Calculations on C18H11IN2O in P-1 with HSE yield a theoretical bandgap energy of 2.75 eV. With r2SCAN+rVV10 shifted to the HSE06 gap, we obtain for tetragonal La2MgTe4 in I-42d a refractive index at 589 nm (E ⊥ c) of 3.91 and a n (E ∥ c, λ = 589 nm) of 3.84. Calculations on monoclinic Cs4ThMo4O16 in P2/c with HSE yield a theoretical minimum direct band gap of 5.15 eV, a theoretical Eg^SOC of 5.14 eV and a theoretical lowest direct energy gap with spin–orbit effects of 5.14 eV. With r²SCAN, we obtain for monoclinic BaPuV2O8 in C2/m a formation enthalpy of -3.00 eV atom⁻¹. Calculations on monoclinic La2WO6 in P21/c with r²SCAN yield a pressure derivative of the band gap of -51.6 meV/GPa, a theoretical derivative of the band gap with respect to ln V of 2.92 eV, a theoretical volume deformation potential of the minimum direct band gap of 1.48 eV and a modulus of hydrostatic compression of 56.6 GPa. With r2SCAN + SOC, we obtain for orthorhombic thallium metavanadate (TlVO3) in Pbcm a valence-band spin-splitting energy of 0.00 meV, a valence-band spin-splitting constant of 0.00 eV Å, a spin-orbit-induced spin splitting in the conduction band of 0.00 meV and a spin-splitting strength α in the conduction band of 0.00 eV Å. Calculations on tetragonal RhPt12In3 in P4/mmm with r²SCAN yield a C11 of 293 GPa, a C12 of 192 GPa, a C13 of 196 GPa, a C33 of 295 GPa, a C44 of 80.4 GPa and a C66 of 80.9 GPa. With r²SCAN, we obtain for HfTiAs in P4/nmm a formation enthalpy of -0.99 eV atom⁻¹.